DFT results

compound	space group	method	remark	net magnetic moment [μB per atom]
Ti8TaW11N20	P4mm, #99	r²SCAN	-	0.00
Mg2NiHg	Fm-3m, #225	HSE06	-	0.00
CsNdS2	P63/mmc, #194	r²SCAN	4f moments left out	0.00
Zr4SiN3	P63/mmc, #194	r²SCAN	-	0.00
Ba4Sc7HfZr4AsS23	P1	r²SCAN+rVV10	-	0.00
ZnSc(PO4)F2	Pna21, #33	HSE06	-	0.00
Li4Ba6Sr6Ag2Sc6Hf3O24Te6	Immm	r²SCAN	-	0.00
Rb12HgU5Br36	P-1, #2	r²SCAN+U	the magnetic order is undecided	0.15
Ba5Mo3S11	Aem2, #39	r²SCAN+rVV10	-	0.00
Pd2Ag3	Immm, #71	r²SCAN+rVV10	-	0.00
Ta7SnO	I-4m2	r²SCAN	-	0.00
ScTi5N4	Pmmm	r²SCAN	-	0.00